{"formula": "orthorhombic ScZr₂N₂", "sg": "#71", "xc": "r2SCAN", "bulk modulus [GPa]": 162}
{"formula": "orthorhombic NdTa₂N₄", "sg": "#62", "xc": "r2SCAN", "bulk modulus [GPa]": 242}
{"formula": "Zr3P", "sg": "P42/n", "xc": "PBEsol", "bulk modulus [GPa]": 134}
{"formula": "monoclinic Bi₂(SeO₄)(TeO₃)₂", "sg": "#15", "xc": "r2SCAN", "bulk modulus [GPa]": 36}